First-principles data

tetragonal W5Mo (space group P4/mmm)
functional: r²SCAN+SOC
DOS near EF (about ±0.2 eV): 0.439 states/eV per atom

cubic IrSn2 (space group Fm-3m), (311) slab, 5.7 Å thick layer
functional: HSE06
DOS near EF (about ±0.2 eV): 0.425 states/eV per atom

hexagonal Ir2B3 (space group P6_3/mmc)
functional: HSE12
DOS near EF (about ±0.2 eV): 0.164 states/eV per atom

Rh3In4 (space group R-3m), (0001) surface, 21.7 Å film
functional: PBEsol
DOS near EF (about ±0.2 eV): 0.486 states/eV per atom